DFT results

LDA predicts that a fluorine interstitial defect in monoclinic MgSi (space group P21/m, no. 11) has a F–host binding energy for a single guest atom of 4.08 eV, a ΔV on adding one F atom of 9.3 Å^3 and a change in total cell magnetisation on addition of one fluorine atom of 0.00 μB. r²SCAN gives a (-111)-oriented surface of triclinic Ni7PdSi8 (space group P-1, no. 2) (remark: on (−111), with the saddle 0.04 eV below the gas) a r2SCAN activation energy for H2O dissociation from the gas phase of 0.00 eV. r2SCAN+rVV10 predicts that monoclinic La6Ir3Cd (space group P21/m, no. 11) has a mass density of 8.31 g/cm³, a decomposition energy (negative if stable) of 29 meV atom⁻¹, an atomization energy per atom of 5.55 eV per atom and a density of states at the Fermi level of 0.73 per eV per atom. PBE0 gives orthorhombic Ba8Sr23TiO32 (space group Pmmm, no. 47) an E_form of -2.67 eV per atom. r2SCAN+rVV10 gives rhombohedral Mn3CoSi4 (space group R3, no. 146) a largest atomic magnetic moment of 2.08 μB, a magnetic polarization J of 0.79 T, a magnitude of the spin polarisation P at the Fermi energy of 62 % and a lowest energy among non-FM spin configurations, referenced to FM of 24 meV per magnetic atom. r²SCAN predicts that the (10-2) surface of Ba3La4O9 (space group Cc) has a surface formation energy of 0.81 J m-2. r²SCAN gives YSn2 (space group Cmcm) a B0 of 63 GPa. r²SCAN gives a (10-1)-oriented surface of monoclinic Sc6AsSe5 (space group C2/m, no. 12) an E_vac − EF of 3.08 eV.